Calculations on a Zn3Hf(101) slab (space group Imma, orthorhombic) with r2SCAN yield an E_surf of 1.59 J/m².
Calculations on a MnThSiN(103) slab (space group P4/nmm, tetragonal) with r2SCAN yield an E_surf of 1.24 J/m².
Calculations on a half-Heusler RuZrSb(331) slab with r2SCAN yield an E_surf of 1.49 J/m².
With PBEsol, we obtain for a CrMo2B2(201) slab (space group P4/mbm, tetragonal) (NSP calculation) an E_surf of 3.31 J/m².
With r2SCAN, we obtain for the (0001) surface of ScAlO3 (space group R3c) (remark: may be polar) an E_surf of 1.99 J/m².
With r2SCAN, we obtain for the (10-14) surface of UTi (space group P6/mmm) an E_surf of 1.97 J/m².
With r2SCAN, we obtain for a Pd2IrMn2(010) slab (space group Cmmm, orthorhombic) an E_surf of 1.60 J/m².
Calculations on a MnCoTe(111) slab (space group F-43m, cubic) with r2SCAN yield an E_surf of 1.07 J/m².
With r2SCAN, we obtain for the (100) surface of KBa4B3N6 (space group Im-3m) an E_surf of 0.68 J/m².
With r2SCAN+rVV10, we obtain for a SbAs3Te6(20-3) slab (space group P2_1/m, monoclinic) an E_surf of 0.23 J/m².
With r2SCAN+rVV10, we obtain for a Cs3SbTe4(100) slab (space group I-43m, cubic) an E_surf of 0.25 J/m².
With r2SCAN+rVV10, we obtain for a CrCs8As14O4(011) slab (space group C2, monoclinic) (NSP calculation) an E_surf of 0.19 J/m².
Calculations on a SnCd2As2(01-12) slab (space group P-3m1, trigonal) with r2SCAN+rVV10 yield an E_surf of 0.59 J/m².
With r2SCAN+rVV10, we obtain for a Mn4NbZr(11-23) slab (space group R3m, rhombohedral) an E_surf of 2.26 J/m².
Calculations on the (0001) facet of tetradymite (Bi2Te2S) with r2SCAN+D4 yield an E_surf of 0.12 J/m².
Calculations on a GaInLi2Se4(102) slab (space group I-4, tetragonal) with r2SCAN+rVV10 yield an E_surf of 0.60 J/m².
Calculations on the (110) surface of MgOs2O6 (space group Pnn2) with r2SCAN yield an E_surf of 1.19 J/m².
Calculations on a Pd14CoScTh4(11-1) slab (space group C2/m, monoclinic) with r2SCAN yield an E_surf of 1.49 J/m².
Calculations on the (001) surface of KC12(PF6) (space group P-1) (another cut) with r2SCAN+rVV10 yield an E_surf of 0.10 J/m².
With r2SCAN, we obtain for a PdMn3(210) slab (space group Pm-3n, cubic) an E_surf of 1.63 J/m².
Calculations on a NbTiLa2O3N3(01-12) slab (space group R3, rhombohedral) with r2SCAN yield an E_surf of 1.49 J/m².
Calculations on a GaZr2C MAX phase(10-10) slab with r2SCAN yield an E_surf of 1.72 J/m².
Calculations on a CdNaP(0001) slab (space group P6_3/mmc, hexagonal) with r2SCAN (remark: may be polar) yield an E_surf of 0.70 J/m².
With r2SCAN+rVV10, we obtain for a TaOI2Cl(100) slab (space group C2/m, monoclinic) an E_surf of 0.15 J/m².
Calculations on a Li6Cd2O8(01-15) slab (space group R3m, rhombohedral) with r2SCAN+rVV10 yield an E_surf of 0.77 J/m².
With PBEsol, we obtain for a SnZnRu3FeMoNb(101) slab (space group P4/nmm, tetragonal) an E_surf of 2.51 J/m².
Calculations on a Ba2Si5N8(101) slab (space group Pmn2_1, orthorhombic) with r2SCAN (remark: perhaps lowered by a distortion) yield an E_surf of 1.78 J/m².
With r2SCAN, we obtain for the (01-12) surface of Fe3Ga2 (space group R-3m) (remark: perhaps lowered by a distortion) an E_surf of 1.55 J/m².
Calculations on a CrBaS2(001) slab (space group P4/nmm, tetragonal) with r2SCAN yield an E_surf of 0.39 J/m².
Calculations on a TcZr(211) slab (space group Pm-3m, cubic) with r2SCAN yield an E_surf of 2.54 J/m².
With r2SCAN, we obtain for a GaCr6Ge(100) slab (space group Pm-3, cubic) an E_surf of 1.57 J/m².
Calculations on a WZrN2(31-1) slab (space group C2/m, monoclinic) with r2SCAN yield an E_surf of 1.74 J/m².